Simulation summary

DFT-PBE gives Zr3VB4 in Pm a mean distance from the Zr site to its 7 nearest neighbours of 2.559 Å.